Simulation summary

At the r2SCAN+U level, Tl2VO3 [P21/m] shows an incompressibility of 36 GPa.
According to r2SCAN, lithium carbide (LiC5) [Cmmm] has an incompressibility of 162 GPa.